## monoclinic ZrO₂, (Si(Zr)–Si(Zr)) defect complex, charge -1, spin 1/2, about C1 symmetry, nucleus: Si with 4 O at 1.64 to 1.67 Å, part of the defect, 5.87 Å from the atom with the most spin
r²SCAN on HSE06 geometries results
remark: this charge is never the stable one; the isotropic part lacks core polarization
isotropic ²⁹Si hyperfine coupling a: 0.01 MHz
axial ²⁹Si hyperfine coupling b (A∥ = a + 2b): -0.05 MHz